Computed values

1. hexagonal gallium mononitride, magnesium-for-gallium substitution complexed with a missing nitrogen atom, most favourable atomic arrangement for each defect charge: HSE06 (remark: not checked against measurements) formation energy change ΔE_form at the VBM for defect charge +2 and a -1.5% hydrostatic change in cell volume 223 meV, formation energy change ΔE_form at the VBM for defect charge +2 and a +1.5% hydrostatic change in cell volume -228 meV, formation enthalpy change of the defect in charge state +2 with -2% equibiaxial strain in the (001) plane, Fermi energy at the valence-band edge 565 meV, formation enthalpy change of the defect in charge state +2 with +2% equibiaxial strain in the (001) plane, Fermi energy at the valence-band edge -385 meV, change in defect formation energy at -1% strain under uniaxial stress along [100] for charge state +2, most favorable orientation, Fermi level at the VBM 167 meV, change in defect formation energy at +1% strain under uniaxial stress along [100] for charge state +2, most favorable orientation, Fermi level at the VBM -54 meV